* CoSbS in Pbca: r²SCAN gap slope with pressure -3.3 meV/GPa, calculated gap slope with log volume 0.41 eV, calculated least direct gap slope with log volume 0.47 eV, hydrostatic bulk modulus 122 GPa
* CuTi2O5 in C2/c: r²SCAN gap slope with pressure -17.9 meV/GPa, calculated gap slope with log volume 3.04 eV, calculated least direct gap slope with log volume 2.81 eV, log moment slope with log volume 0.09, hydrostatic bulk modulus 170 GPa
* BaMgO2 in P3_121: r²SCAN gap slope with pressure 45.1 meV/GPa, calculated gap slope with log volume -3.90 eV, calculated least direct gap slope with log volume -4.40 eV, hydrostatic bulk modulus 86.4 GPa
* LaAsO4 in I41/a: r²SCAN gap slope with pressure 42.3 meV/GPa, calculated gap slope with log volume -5.79 eV, calculated least direct gap slope with log volume -5.79 eV, hydrostatic bulk modulus 137 GPa
* CuWO4 in P2_1/c: r²SCAN gap slope with pressure -28.7 meV/GPa, calculated gap slope with log volume 5.33 eV, calculated least direct gap slope with log volume 5.33 eV, log moment slope with log volume 0.34, hydrostatic bulk modulus 186 GPa; vs measured: CuWO4 (P-1): bulk modulus = 139 GPa
* CsK4AuBi2 in P6_3/mmc: r2SCAN+rVV10 gap slope with pressure 141 meV/GPa, calculated gap slope with log volume -2.10 eV, calculated least direct gap slope with log volume -2.26 eV, hydrostatic bulk modulus 14.9 GPa
* Co2F5 in Cc: r2SCAN+U gap slope with pressure -23.9 meV/GPa, calculated gap slope with log volume 1.29 eV, calculated least direct gap slope with log volume 1.29 eV, log moment slope with log volume 0.03, hydrostatic bulk modulus 54.0 GPa
* LiMnP3O9 in P2_12_12_1: r2SCAN+U gap slope with pressure -12.8 meV/GPa, calculated gap slope with log volume 1.00 eV, calculated least direct gap slope with log volume 0.96 eV, log moment slope with log volume 0.01, hydrostatic bulk modulus 78.6 GPa
* CuInS2 in Pna2_1: r²SCAN gap slope with pressure 38.3 meV/GPa, calculated gap slope with log volume -2.79 eV, calculated least direct gap slope with log volume -2.79 eV, hydrostatic bulk modulus 72.7 GPa; vs measured: CuInS2 (chalcopyrite, I-42d): bulk modulus = 71.1 GPa
* VOCl in Pmmn: r2SCAN+U+rVV10 gap slope with pressure -12.0 meV/GPa, calculated gap slope with log volume 0.38 eV, calculated least direct gap slope with log volume 0.33 eV, log moment slope with log volume 0.05, hydrostatic bulk modulus 31.4 GPa
* Tl3VF6 in R-3m: r2SCAN+U gap slope with pressure -8.6 meV/GPa, calculated gap slope with log volume 0.24 eV, calculated least direct gap slope with log volume 0.10 eV, log moment slope with log volume 0.01, hydrostatic bulk modulus 28.1 GPa
* Tb2O2S in P-3m1: r²SCAN (remark: 4f levels left out) gap slope with pressure 17.7 meV/GPa, calculated gap slope with log volume -2.29 eV, calculated least direct gap slope with log volume -3.34 eV, hydrostatic bulk modulus 130 GPa